Computed values

## 4H-SiC (P63mc), Er on C's site, 4H polytype, quasi-cubic (k) C site, charge +3, Er relaxed off the site, like an interstitial beside a vacancy, no free-carrier scattering, 1e20 defects/cm³, averaged over directions
PBEsol (partly with r2SCAN force constants) + T-matrix and Boltzmann transport results
remark: the same calculation in r2SCAN missed its lab check on dopants that give free carriers; the defect's scattering is probably a little low; from a small supercell, whose images affect the defect strongly; sensitive to a small gap between the defect's levels
reduction in lattice thermal conductivity at 300 K: 80 %
defect-induced thermal resistivity at 300 K: 9.5 m K/kW

## RhSi (Pnma), Ge on Si's site
DFT (PBEsol) results
remark: not checked against measurements
relative formation energy of Ge (most stable site = 0) under extreme Rh-rich conditions, at which a native defect forms at no energy cost: 0.00 eV
relative formation energy of Ge (most stable site = 0) under extreme Si-rich conditions, at which a native defect forms at no energy cost: 0.21 eV
relative formation energy of Ge (most stable site = 0) at chemical potentials midway between the two limits: 0.00 eV

## amorphous In-Zn oxide (In:Zn = 1:5), Zn atom (bonded to 4 O at 1.92 to 2.06 Å) (the lower in coupling of 2 such), defect-free, quenched sample 1
r2SCAN meta-GGA results
remark: such values missed their lab check; a learned potential made the glass
QCC C_Q for Zn-67: -20.0 MHz
electric field gradient asymmetry parameter: 0.62

## perovskite polymorph of SrTiO3, (001) film, biaxial ε∥ = -0.5%, SG Cm, pc axes a ≤ b
DFT (PBEsol) results
remark: not checked against measurements; functionals disagree on whether it's polar; the cell is polar, so this may be a frozen ferroelectric's response; its symmetry isn't settled; omits the quantum motion that keeps real SrTiO3 non-polar
P_ion (formal charges): 9.8 μC/cm²

## a-SiO2 (4.1 OH/nm²), band of the rock of CH3 bonded to Si (mixed with the symmetric Si-O stretch of O bonded to two Si; the 2nd highest in wavenumber of 3 such; 2 modes per cell) at the reacting site after the step O-H* + O-SiMe2(NMe2)* → (O)2SiMe2* + HNMe2 (earlier: SiMe2(NMe2)2 binds at O-H and loses NMe2 as HNMe2), A_cell = 1.5 nm²
rev-vdW-DF2 results
remark: such values missed their lab check in r2SCAN+rVV10; one small patch, and a learned potential made the glass; the product may have lower forms
intensity-weighted harmonic frequency ΣI_iω_i/ΣI_i: 743 cm^-1

## SiMe3Cl adsorbed on amorphous InGaZnO4 with 6.9 OH per nm², non-dissociative adsorption, θ = 0.86 nm⁻²
ωB97M-V//r2SCAN+rVV10 results
remark: not checked against measurements; partly dissociated, with a bond stretched by over 18%; one small patch, and a learned potential made the glass; the surface is metastable, as it has a lower form; at best metastable, as a reacted form is lower in r2SCAN+rVV10
adsorption energy (negative if bound): -0.83 eV

## the reaction N2* → 2 N* on Si-terminated IrSi(011) (axes b < a < c)
rev-vdW-DF2 results
remark: this method missed its lab check; a much lower path may exist
barrier height from the adsorbed reactant to the transition state: 2.98 eV
ETS relative to the gas-phase reactant: 2.87 eV

## wurtzite-phase ZnO in which sulfur occupies 2.08% of the anion positions, Zn48O47S supercell, cell shape and volume relaxed to zero stress
r2SCAN meta-GGA results
remark: not checked against measurements
open-circuit LA velocity along c, vL^D: 6.46 km/s

## gas-phase ligand exchange between MoO2Cl2 and Zn(C2H5)2 to form MoO2(C2H5)Cl and Zn(C2H5)Cl
ωB97M-V//ωB97X-D3(BJ) results
remark: not checked against measurements
298 K activation enthalpy for the singlet channel measured from the separated-reactant asymptote: 3.5 kJ mol⁻¹

## wurtzite Al0.75Sc0.25N with P on 4.17% of the anion sites, stress-free, one quasi-random Al36Sc12P2N46 cell, single domain
DFT-LDA results
remark: not checked against measurements
stiffness matrix element C11: 313 GPa
stiffness matrix element C12: 151 GPa
stiffness matrix element C13: 125 GPa
stiffness matrix element C33: 247 GPa
stiffness matrix element C44: 95 GPa

## diamond cubic silicon (Fd-3m), substitutional Se paired with substitutional Se, charge 0, atom: Se with 3 Si at 2.41 to 2.42 Å, part of the defect
r2SCAN ΔSCF results
remark: such values missed their lab check, which had only other elements; one k-point can split like atoms by about 0.3 eV; less sure, as charge may have moved towards the hole
Se 3d core-level shift with respect to Se_Si in the 0 charge state: -0.58 eV
final-state contribution to the Se 3d core-level shift relative to Se on the Si site in charge state 0: 0.07 eV

## gaseous nHexNH2, name: hexylamine
r2SCAN-D4//ωB97X-D3(BJ) results
remark: this method's mean absolute error is over its lab check's limit
IE_v: 8.85 eV

## isolated neutral Cd–Cs diatomic system, μ < 0 if Cs is δ−, lowest-energy electronic solution found
scalar-relativistic r2SCAN results
dipole moment at a separation of 1.4 Å: 6.27 D
dipole moment at a separation of 1.5 Å: 6.63 D
dipole moment at a separation of 1.6 Å: 6.90 D
dipole moment at a separation of 1.8 Å: 7.24 D
dipole moment at a separation of 2 Å: 7.40 D
dipole moment at a separation of 2.2 Å: 7.51 D

## Al2O3 in non-crystalline form, reaction Al-O + H2O → Al-OH + H-O of one molecule with one Al-O bond, post-reaction configuration for one typical 1.95 Å bond, original first shell of the attacked Al: 5 O, of the leaving O: 3 Al at 98° and 121° to the bond
r2SCAN+rVV10 results
remark: a learned potential made the glass; other bonds change too
distance between the attacked Al and the leaving O: 3.12 Å
r(Al_attacked–O_molecule): 2.02 Å
separation between the incoming molecule's O and the transferred H: 3.06 Å
O···H distance (leaving atom to transferred atom): 0.97 Å

## an isolated pair of neutral B and Sc atoms, lowest electronic state found, the interaction energy over the bare nuclei's repulsion
scalar-relativistic r2SCAN results
remark: not checked against measurements
interatomic screening function at 0.1 Å separation: 0.519
interatomic screening function at 0.125 Å separation: 0.457
interatomic screening function at 0.15 Å separation: 0.406
interatomic screening function at 0.2 Å separation: 0.324
interatomic screening function at 0.25 Å separation: 0.258
interatomic screening function at 0.3 Å separation: 0.205

## amorphous HfO2 surface with an OH density of 6.7 nm⁻², reaction O-H* + HfCl4 → O-HfCl3* + HCl at a full inhibitor layer of ethanethiol (bound by EtSH + OH* → C2H5S* + H2O; 3.3 per nm²), less one molecule per cell,, 1.19 nm² supercell, gas pressure 10 Pa
transition-state theory on optB88-vdW//r2SCAN+rVV10 results
remark: not checked against measurements; one patch of a glass that a learned potential made; with estimated vibrations
log10 of the rate constant from the adsorbed state in s⁻¹ at 250 °C: 0.0

## gaseous Al(O2CH)3, name: tris(formato)aluminium
binary-encounter-Bethe (BEB) theory on Hartree-Fock orbitals with an ωB97M-V threshold results
remark: not checked against measurements
electron-impact total ionization cross section (TICS) at 12 eV: 0.0149 Å²
electron-impact total ionization cross section (TICS) at 15 eV: 0.602 Å²
electron-impact total ionization cross section (TICS) at 20 eV: 2.70 Å²
electron-impact total ionization cross section (TICS) at 30 eV: 7.35 Å²
electron-impact total ionization cross section (TICS) at 50 eV: 12.2 Å²
electron-impact total ionization cross section (TICS) at 70 eV: 14.1 Å²

## gas-phase reaction W(CO)4 → W(CO)3 + CO
PBE0-D3(BJ) results
d_reactant(W-C), leaving ligand: 2.030 Å
overall Wiberg-Mayer bond order between the leaving ligand and the rest of the complex: 0.89
relaxed stretching force constant of the bond being broken: 239 N/m
Q_Bader(L), L = leaving ligand, reactant geometry: -0.31 e
De (frozen fragment geometries): 226 kJ mol⁻¹

## cyclo[CH(SiI3)CHCHCHCH]* on Si-terminated TiSi(210) (b < c < a setting)
detailed balance with unit sticking on rev-vdW-DF2 results
remark: this method missed its lab check on binding energies
common logarithm of the desorption rate coefficient k_des in s⁻¹ at 200 °C: -4.5
common logarithm of the desorption rate coefficient k_des in s⁻¹ at 300 °C: -0.7
common logarithm of the desorption rate coefficient k_des in s⁻¹ at 400 °C: 2.1

## bare Pt(111), one impact of a neutral 14.3 eV Xe atom, incident at 45° from the normal, on a line that passes 0.44 Å from Pt at the top and 1.89 Å from Pt at the top, slab at 0 K, depths below the host's highest atom, negative above it
r2SCAN molecular dynamics results
remark: one trajectory, not a mean
ΔPE at 276.3 fs: 3.66 eV

## wurtzite zinc(II) oxide, Au substituting for Zn, 0 charge state, S = 1/2, symmetry close to Cs
r2SCAN on HSE06 geometries results
combined contribution of all gold atoms to the net spin magnetisation: 0.41 electrons
combined contribution of all oxygen atoms to the net spin magnetisation: 0.52 electrons
combined contribution of all zinc atoms to the net spin magnetisation: 0.07 electrons

## a-In-Zn-O (In:Zn = 1:3) containing an O_i defect, at a site where it rests at charge 0 as a peroxide ion, with O bonded to Zn at 1.98 Å, In at 2.18 Å, and O bonded to Zn at 1.94 Å, Zn at 2.08 Å, In at 2.27 Å
HISS results
remark: a learned potential made the glass; not checked against measurements, and a related check on crystals missed; a single hole may be bound too weakly; one site in one model
E_CBM - E(−/2−): 1.60 eV
E(−/2−) - E_VBM: 1.34 eV

## amorphous mixed oxide of indium, gallium and zinc in the atomic proportions 1:2:1, O atom (bonded to 1 In and 2 Ga at 1.85 to 2.10 Å) (the higher in coupling of 2 such), defect-free, melt-quenched sample 2
LAK on r2SCAN geometries results
remark: such values missed their lab check; a learned potential made the glass
¹⁷O quadrupolar coupling constant C_Q: 4.89 MHz

## non-crystalline Ga-Zn oxide of metal composition Ga:Zn = 2:1, O atom (bonded to 2 Ga and 1 Zn; 2.46 Å from the defect) at interstitial H (charge -1; as H on metal; nearest metals Ga at 1.7 Å, Ga at 1.8 Å, Ga at 3.2 Å, Ga at 3.3 Å and Ga at 3.6 Å)
r2SCAN meta-GGA results
remark: such values missed their lab check; a learned potential made the glass; usually not the lowest form at this charge; includes a lasting rearrangement of the glass
¹⁷O quadrupolar coupling constant C_Q: 4.77 MHz
electric field gradient asymmetry parameter: 0.69

## gaseous IrOF4, name: tetrafluorooxoiridium
ωB97X-D3(BJ) results
iridium–oxygen distance: 1.654 Å
minimum Ir–F distance between central atom and ligand: 1.824 Å
longest Ir–F distance from the central atom to a ligand: 1.900 Å
F-Ir-F bond angle (min.): 87 degrees
largest ∠F–Ir–F: 167 degrees
min ∠F-Ir-O: 96 degrees

## clean In2O3(111) surface of the bixbyite phase, ligand transfer O* + Hacac → O-H* + acac*, which hands acac to a top In atom (originally bonded to 5 O), A = 1.78 nm² per surface cell
RPBE//r2SCAN+rVV10 results
remark: not checked against measurements
E_ads of the reactant prior to reaction (more negative = stronger binding): 0.23 eV
reaction energy with the separated reactants as the zero of energy: 0.11 eV
reaction energy (from the separated reactants to the product, in the surface's lowest form found): -0.54 eV

## the first intermediate in the aqueous cleavage of the Ge-O bond of Ge(OH)3-OGe(OH)3 (a cluster model of GeO2) by HF2⁻, 3 further explicit waters, etchant at 1 mol/L, associative path; at this point: adduct
B3LYP-D4/C-PCM results
Ge(central)–O(leaving) bond length: 1.880 Å
internuclear separation R(Ge–F) of the new bond: 1.884 Å
new bond–leaving group bond angle: 179 degrees

## gas-phase ion-pair formation e⁻ + SbHMe → SbMe⁺ + H⁻ + e⁻
ωB97M-V//ωB97X-D3(BJ) results
remark: not checked against measurements
Eth (thermochemical, 0 K): 9.75 eV

## isolated neutral Se–Pb diatomic system, lowest-energy electronic solution found, vs. two non-interacting atoms
scalar-relativistic LDA results
remark: not checked against measurements; lacks spin-orbit coupling, which matters here
E_int at R = 1.1 Å: 148.4 eV
E_int at R = 1.2 Å: 94.43 eV
E_int at R = 1.3 Å: 60.25 eV
E_int at R = 1.4 Å: 37.99 eV
E_int at R = 1.5 Å: 23.17 eV
E_int at R = 1.6 Å: 13.18 eV

## reaction AlCpI2* → AlCpI* + I* on Al/Sc-terminated Al3Sc(111)
RPBE//rev-vdW-DF2 results
remark: this method puts whole depositions too far uphill
reaction energy at infinite separation of the adsorbed species: -0.28 eV

## aqueous cleavage of the Sn-O bond of Sn(OH)3-OZn(OH)(H2O)2 (a cluster model of an oxide of In, Ga, Zn or Sn, such as IGZO or ITO) by water, neat H₂O, hydrolytic route, 3 added explicit H₂O
r2SCAN-D4/SMD//B3LYP-D4 results
remark: this method missed its lab check; the metal has fewer neighbors than in many solids, so may react far more easily than its film; the metal may hold too few waters; ωB97M-V's barriers on metals are below measured ones; forms with a further bridge, which can be much lower, were left out
Gibbs free energy barrier at 25 °C (largest rise from the reactants or any preceding minimum): 53.6 kJ mol⁻¹
log₁₀(k_TST/s⁻¹) per bond (pure H₂O, 25 °C): 3.4

## rhombohedral barium titanium oxide (R3m), Ar at an interstitial site
HSE06 hybrid DFT results
remark: the carriers may be the host's own; a lower state may be missing; a charge may not be stable; this method missed its lab check
most positive thermodynamically stable charge state: 4 e